Compound & Theory & Remark & Energy change on exchange with a surface atom [eV] \\
\hline
lone Rh adatom on Rh(111) capped with one pseudomorphic Co monolayer & DFT (PBEsol) & a lower site may have been missed; it's partly embedded in the top layer; the added element's arrangement is assumed & -0.180 \\